First-principles data

| formula | space group | system | method | net moment [μB/atom] |
|---|---|---|---|---|
| cubic Er6In2N | Fm-3m | constrained to the La6In2N lattice | v2-sregTM | 1.71 |